DFT results

r2SCAN gives an O atom (neighbours Ga at 1.81 Å (which has 4 O), Ga at 1.83 Å (4 O), Zn at 2.08 Å (5 O); 2.68 Å from the defect) at an O vacancy (charge 0; the missing O was bonded to 3 Ga; nearest metals Ga at 1.6 Å, Ga at 1.7 Å, Ga at 2.3 Å, Ga at 3.2 Å and Ga at 3.3 Å) in amorphous gallium-zinc oxide (5:1 Ga:Zn) (remark: such values missed their lab check; a learned potential made the glass; includes a lasting rearrangement of the glass; the sign means little, as η is near 1) a ¹⁷O C_Q of 4.36 MHz and an asymmetry parameter of the nuclear quadrupole interaction of 0.93.

LDA on r²SCAN+rVV10 geometries predicts that a free-standing HfO2 slab (parent phase: antipolar orthorhombic Pbca, orientation: (001), cation layers: 6) (a × b × c = 10.0 × 5.2 × 5.0 Å for indexing, unterminated, 1 Si_Hf in a 52 Å² surface cell, dopants in the sub-surface cation layer) (remark: the same calculation in r2SCAN+rVV10 missed its lab check; includes a lasting rearrangement of the host) has an E_seg (vs. middle of the slab, negative = favorable) of -1.841 eV per Si.

PBEsol on r²SCAN+rVV10 geometries predicts that an unsupported (101) thin film of I41/amd anatase TiO2 with a thickness of 6 metal-atom layers (2 Dy_Ti and 1 V_O in a bare 2×1 cell of 39 Å², dopants in the first subsurface cation layer) (remark: the same calculation in r2SCAN+rVV10 missed its lab check) has a Dy segregation energy relative to the film center, negative when favorable of -0.172 eV per Dy.

BEEF-vdW on rev-vdW-DF2 geometries gives an ordered monolayer of the carboxylic acid C11H5F17O2 (R-COOH → RCOO* + ½ H2, R = 1H,1H,2H,2H-perfluorodecyl) on unmodified tungsten (110) (packing density 2.83 molecules/nm², 1 per supercell) (remark: not checked against measurements; a carboxylate has bent over, and binds through its carbon too) an average reaction energy per adsorbate (uncoated surface and gas as reference, negative = favourable) of -2.47 eV.

RPBE//rev-vdW-DF2 gives the reaction Cu(hfac)(cod)(g) + 3/8 Si2H6(g) → Cu(s) + 3/4 SiH3OC(CF3)(CHC(CF3)(O))(g) + 5/8 cyclo[CH2CHCHCH2CHCHCHCH](g) + 3/8 cyclo[CHCHCHCHCHCHCHCH](g) + 3/8 C2H4(g) + 1/2 CO(g) + 3/2 HF(g) (cod: 1,5-cyclooctadiene, hfac: hexafluoroacetylacetonate) (remark: this method missed its lab check, putting depositions too far uphill) an E_elec(products) − E_elec(reactants) of 0.69 eV, a reaction Gibbs energy at 200 °C with all gaseous species at partial pressures of 1 bar of -1.68 eV, a reaction Gibbs energy at 300 °C with all gaseous species at partial pressures of 1 bar of -2.13 eV and a reaction Gibbs energy at 400 °C with all gaseous species at partial pressures of 1 bar of -2.58 eV.

r2SCAN predicts that an O atom (bonded to 2 In and 2 Zn; 3.40 Å from the defect) at interstitial H (charge -1; as a hydroxyl; nearest metals Zn at 2.3 Å, Zn at 2.4 Å, In at 2.5 Å, Zn at 2.7 Å and Ga at 2.8 Å) in non-crystalline In–Ga–Zn oxide with [In]:[Ga]:[Zn] = 5:1:3 (remark: not checked against measurements; a learned potential made the glass; the structure isn't a minimum in HSE06; it may ionize in a larger cell; metals trap two of the electrons, and in HSE06 such forms are almost never as stable as charge +1; includes a lasting rearrangement of the glass; without the cell's charged background, about 0.2 eV higher per unit of positive charge; with the core hole its sign may differ) has an O 1s binding energy shift without final-state effects, relative to the O average in the defect-free film of 0.21 eV and an initial-state O 1s core-level shift (CLS) from the same atom's binding energy in the pristine structure of -0.08 eV.

r2SCAN predicts that oxygen vacancy (V_O) in the vicinity of the HfSiO4/Si(001) interface (0.4 Å into the amorphous HfSiO4 from interface 1, the upper (001) face of Si against HfSiO4, total charge +2, reaction: H in the O vacancy + H on a nearby anion → the vacancy + H2) (remark: one path at one site in one model; the reactants have a lower arrangement; only H's modes are counted; not checked against measurements) has a ZPE correction to Ea,fwd with ordinary hydrogen (protium) of -0.152 eV, a ΔZPE of the forward barrier for D of -0.107 eV, a ΔE_ZPE,rev (H) of -0.020 eV, a ZPVE correction to the reverse reaction barrier with D of -0.014 eV, a zero-point energy correction to the reaction energy, with hydrogen of -0.131 eV and a reaction ZPE change, products minus reactants, with D of -0.093 eV.

PBEsol gives the band of the Si-O stretch of OH bonded to Si (mixed with the rock of CH3 bonded to C; motion of the slab's own bonds; the higher in wavenumber of 2 such; 2 modes per cell) at the reacting site after the step O-SiMe3* + ZnEt2 → O-ZnEt* + SiMe3Et (earlier: SiMe3(NMe2) binds at O-H and loses NMe2 as HNMe2) on α-cristobalite SiO2(101) with 4.9 single silanols per nm² (1.6 nm² cell) (remark: the product may have lower forms) an average length of the bonds undergoing the stretching vibration of 1.636 Å.

TASK on r²SCAN geometries gives the P-4m2 phase of InAlP2 with germanium substituted for 6.25% of its aluminum atoms (6.8×10²⁰ dopants per cm³) (chemically ordered alloy, periodic neutral impurities, r2SCAN lattice of the undoped host, spin-orbit coupling neglected) (remark: not checked against measurements) a conduction band velocity normalized to the undoped band's at the level one electron per dopant would reach (corrected for the dopant array's band folding) of 0.99, a Bloch character of the unfolded conduction band at the filling level for one electron per dopant atom of 97 %, a Ge character of the conduction band at the Fermi level corresponding to one electron per dopant of 5.5 % and a projection of the pristine host conduction band onto the atom the dopant replaces, at the Fermi energy assuming one electron per dopant of 1.0 %.

r2SCAN gives an O-vacancy center plus extra H in the near-interface region of the SiO2/Si(001) structure (z = 0.5 Å into amorphous SiO2, with z = 0 at interface 1) (remark: one site in one model; the same calculation in HSE06 missed its lab check) an E(+1/0) − EV, with EV of Si of 0.68 eV and an E(0/-1) − EV, with EV of Si of 0.75 eV.

PBEsol (partly with r²SCAN force constants) + T-matrix and Boltzmann transport predicts that Fe at the Zr position in m-ZrO2 (charge state -1, 5 unpaired electrons, free-carrier scattering neglected, directionally averaged) (remark: the same calculation in r2SCAN missed its lab check on dopants that give free carriers; the defect's scattering is probably a little low; leaves out scattering by the defect's spin or reorientation; the host's anharmonic force constants fit less well than usual) has a critical defect concentration for a 10% drop in κL at room temperature of 6.7e+19 per cm³.

r²SCAN+rVV10 gives Fe_2 on hydroxylated m-HfO2(-111) (2.3 terminal and 2.3 bridging OH groups per nm²) (lowest in energy among the flat-lying isomers) a minimum Fe–Fe distance within the cluster of 2.20 Å, a closest contact with a surface O atom of 2.00 Å, a qB(cluster) of 0.44 e, a total Hirshfeld spin moment of the cluster of 6.2 μ_B and an adhesion energy relative to the free cluster frozen in its supported geometry (positive = bound) of 3.26 eV.